{"formula": "Ir(111) with one fcc-bound O atom per four top-layer Ir atoms (2×2 periodicity)", "case": "surface Ir atom (bonded to 9 Ir, and to Al of the adsorbate; 1.3 Å below the adsorbate-free surface's top heavy atom) beside reacted AlEt3 (split into C4H10Al (on Ir and O) and C2H5 (on O)), coverage 0.98 per nm²", "xc": "RPBE ΔSCF on r²SCAN+rVV10 geometries", "remark": "its lab check passed, but had no case like this; other products may be lower", "Ir 4f7/2 XPS peak position on a Fermi-referenced binding-energy scale calibrated with one measured line [eV]": 60.42, "Ir 4f7/2 CLS relative to the substrate component [eV]": -0.39}